At the DFT (r2SCAN) level, GdCo2Ni2B [Cmmm, no. 65] shows a density of 8.96 g/cm³, an energy above competing phases of 39 meV/atom, a cohesive energy of 5.13 eV/atom and a states at Fermi level of 0.66 per eV per atom.